{"formula": "clean W(110) surface", "case": "Si atom (bonded to N and 3 C; one of 2 alike) of intact adsorbed SiMe3(NHSiMe3), coverage 0.88 per nm²", "xc": "r2SCAN+rVV10", "remark": "at best metastable, as a reacted form is lower", "d(Si–N) [Å]": 1.80, "shortest Si–C bond length [Å]": 1.86, "max. Si-C bond distance [Å]": 1.88, "height above the topmost non-hydrogen atom of the adsorbate-free surface [Å]": 3.5}
{"formula": "F atom transfer from adsorbed SiH2F2 to the Si-terminated C54-TiSi2(111) surface, leaving SiH2F*", "xc": "rev-vdW-DF2", "remark": "this method missed its lab check", "ETS − EIS, with the adsorbed reactant as initial state [eV]": 0.77, "transition-state energy relative to the gas-phase reactant [eV]": 0.37}
{"formula": "gas-phase reaction SnMe2(OMe)2 → SnMe(OMe)2 + Me", "xc": "ωB97M-V//PBE0-D3(BJ) in PySCF", "DH_298 (bond dissociation enthalpy) [kJ mol⁻¹]": 286.6}
{"formula": "Hf2Si", "sg": "I4/mcm", "case": "Hf self-interstitial (Hf_i), in an open site, not as a dumbbell, lowest such form found", "xc": "RPBE + dilute-defect thermodynamics", "remark": "not checked against measurements", "effective formation energy at 300 °C in the stoichiometric crystal [eV]": 7.27, "Arrhenius formation energy at 300 °C in Hf-rich material (0.2 at.% excess Hf) [eV]": 6.06, "Arrhenius formation energy at 300 °C in Si-rich material (0.2 at.% excess Si) [eV]": 8.09}
{"formula": "Ge-O bond breaking by H2O2(aq), without O-O scission, in GeO2 modeled as a GeF3-OGe(OH)3 cluster", "case": "3 further explicit waters, etchant at 1 mol/L, associative path", "xc": "ωB97M-V/SMD//B3LYP-D4", "remark": "this method missed its lab check", "electronic energy of the reactant complex relative to the isolated reactants [kJ mol⁻¹]": -42.5, "relative electronic energy of the first intermediate (adduct, separated reactants = 0) [kJ mol⁻¹]": -71.2, "Eel(TS2, H transfer) − Eel(separated reactants) [kJ mol⁻¹]": -68.5, "electronic energy of the addition intermediate Int2 relative to the separated-reactant asymptote [kJ mol⁻¹]": -84.8, "ΔEel(TS3, Ge–O formation) vs. separated reactants [kJ mol⁻¹]": -73.4, "relative electronic energy of intermediate 3 (adduct, separated reactants as zero) [kJ mol⁻¹]": -94.2}
{"formula": "hydroxylated (0001) surface of wurtzite ZnO, bearing 5.6 bridging OH per nm², after uptake of 1.8 HCl per nm²", "case": "1.08 nm² cell", "xc": "r2SCAN+rVV10", "remark": "a rebuilt layer, which a real surface needn't reach; from a provisional projection; the polar slab has an unscreened field", "mean Cl-Zn ICOHP for added Cl bonded to 1 Zn [eV]": -1.92, "average Cl–Zn ICOBI of added Cl atoms coordinated to 1 Zn": 0.28}
{"formula": "amorphous phase of In-Ga-Zn-O with 2:1:2 cation stoichiometry", "case": "O atom (bonded to 1 In, 1 Ga and 2 Zn at 1.89 to 2.21 Å), defect-free, quenched sample 2", "xc": "LAK on r2SCAN geometries", "remark": "such values missed their lab check; a learned potential made the glass", "nuclear quadrupole coupling constant C_Q of ¹⁷O [MHz]": 2.12}
{"formula": "the first transition state in the aqueous cleavage of the Ge-Ge bond of Ge(GeH3)(OH)2-GeH3 (a cluster model of germanium) by NH3", "case": "3 further explicit waters, etchant at 1 mol/L, direct path with no adduct; at this point: Ge-N forms and Ge-Ge breaks", "xc": "B3LYP-D4/C-PCM", "interatomic distance r(Ge-Ge) for the bond to the departing group [Å]": 3.541, "imaginary frequency magnitude [1/cm]": 47, "Ge···N distance for the bond being formed [Å]": 1.990, "∠(forming bond, bond to LG) [°]": 164}
{"formula": "the reaction SiH2CH2CHCH2* → SiHCH2CHCH2* + H* on Co/Si-terminated CoSi2(110)", "xc": "harmonic transition-state theory on rev-vdW-DF2", "remark": "this method missed its lab check on barriers", "log10 kf(200 °C) in s⁻¹": 10.7, "log10 kf(300 °C) in s⁻¹": 11.2, "log10 kf(400 °C) in s⁻¹": 11.5}
{"formula": "the reaction Ru(CH3C(O)CHC(CH2)O)(acac)(CO)2* → Ru(acac)(CO)2* + CH3C(O)CHC(CH2)O* on Ru(0001) precovered with 15.7 Si per nm²", "case": "1.59 nm² cell, acac: acetylacetonate", "xc": "rev-vdW-DF2", "remark": "this method puts whole depositions too far uphill; an adsorbed state may be short-lived; the search may have missed a lower arrangement of the layer", "reaction energy relative to isolated adsorbed species, without coadsorbate interactions [eV]": -1.95}
{"formula": "amorphous phase of In-Ga-Zn-O with 3:1:1 cation stoichiometry", "case": "O atom (neighbours In at 2.09 Å (which has 5 O), In at 2.19 Å (6 O), In at 2.27 Å (5 O), In at 2.27 Å (5 O); 2.54 Å from the defect) at an O vacancy (charge +1; the missing O was bonded to 3 In and 1 Zn; nearest metals In at 2.1 Å, In at 2.3 Å, Zn at 2.6 Å, In at 2.7 Å and Zn at 2.9 Å)", "xc": "HSE06 on r2SCAN geometries", "remark": "a learned potential made the glass; it may ionize in a larger cell; this form is never the stable one in HSE06", "s-projected atomic spin population (PAW sphere) [electrons]": 0.007, "p-projected spin density integrated over the atomic PAW sphere [electrons]": 0.018}
{"formula": "wurtzite AlN with Zn on 2.08% of the cation sites and O on 2.08% of the anion sites", "case": "stress-free, one quasi-random Al47ZnN47O cell, single domain", "xc": "PBEsol", "remark": "not checked against measurements", "C11 [GPa]": 372, "C12 [GPa]": 135, "C13 [GPa]": 106, "C33 [GPa]": 351, "C44 [GPa]": 109}
{"formula": "AlRu", "sg": "Pm-3m", "case": "S at an interstitial site (S_i), under 1 bar each of H2S and H2, if no compound forms", "xc": "RPBE on rescaled r2SCAN geometries", "remark": "not checked against measurements", "base-10 logarithm of the solid solubility of sulfur at 100 °C in atoms per matrix atom": -44.9, "base-10 logarithm of the solid solubility of sulfur at 400 °C in atoms per matrix atom": -26.2, "base-10 logarithm of the solid solubility of sulfur at 800 °C in atoms per matrix atom": -17.4}
{"formula": "otherwise H-covered Si(001)-2×1", "case": "reaction B2H6(g) → BH3* + BH3(g) (dissociative adsorption; one BH3 stays on the C atom) at the two atoms of one dimer (bare Si and bare C), 2.36 nm² cell", "xc": "rev-vdW-DF2//r2SCAN+rVV10", "remark": "not checked against measurements; other bonds change too", "ΔE_rxn from the separated reactants to the separated products [eV]": -0.44}
{"formula": "gas-phase dissociative electron attachment e⁻ + GeH3Et → GeH3 + C2H5⁻", "xc": "PBE0-D3(BJ)//ωB97X-D3(BJ)", "remark": "not checked against measurements", "0 K thermochemical limit for the reaction [eV]": 3.44}
{"formula": "Al3Sc", "sg": "Pm-3m, cubic", "case": "Na dopant on a Sc site", "xc": "RPBE on r2SCAN geometries", "remark": "not checked against measurements", "solution energy of Na relative to bulk Na and bulk Sc [eV]": 2.47}